Simulation summary

With RPBE ΔSCF on r2SCAN+rVV10 geometries, we obtain for a surface Ta atom (bonded to H and 3 N, and to C and Si of the adsorbate; 0.1 Å above the adsorbate-free surface's top heavy atom) beside reacted SiMe2(NMe2)2 (split into C4H12NSi (on Ta) and C2H6N (on Ta)) on bare θ-TaN(0001), ending in Ta (coverage 1.12 per nm²) (remark: its lab check passed, but had no case like this; the surface is metastable, as it has a lower form; other products may be lower) a core-level Ta 4f7/2 binding-energy shift (relative to the substrate's own line) of -0.69 eV.

With r2SCAN ΔSCF on r2SCAN+rVV10 geometries, we obtain for a Ta atom (in C8H19N2Ta; bonded to 2 N, and to 2 O of the surface) of the adsorbed product of the step O-H* + O-Ta(NtBu)(NEt2)2* → (O)2Ta(NtBu)(NEt2)* + HNEt2 (earlier: Ta(NtBu)(NEt2)3 binds at O-H and loses NEt2 as HNEt2) on amorphous Ta2O5 with 4.7 OH per nm² (coverage 0.79 per nm²) (remark: not checked against measurements; one small patch, and a learned potential made the glass; the surface is metastable, as it has a lower form; the product may have lower forms; less sure for a transition metal in a compound) a core-level Ta 4f7/2 binding-energy shift (relative to Ta bonded to 4 N in gaseous Ta(NtBu)(NEt2)3) of 0.14 eV, an initial-state part of the Ta 4f7/2 shift (relative to Ta bonded to 4 N in gaseous Ta(NtBu)(NEt2)3) of 0.85 eV and a final-state (screening) part of the Ta 4f7/2 shift (relative to Ta bonded to 4 N in gaseous Ta(NtBu)(NEt2)3) of -0.71 eV.